First-principles data

Crystal  Symmetry  Method  Potential well depth ΔE of the polar state [meV atom⁻¹]  Barrier height ΔE for switching the polarization from +P to −P [meV atom⁻¹]
SrBi2O6  P-31m  r²SCAN, an upper bound  0.0  0.0
Y2Bi2O7  P2_1  r²SCAN, an upper bound  74.5  74.5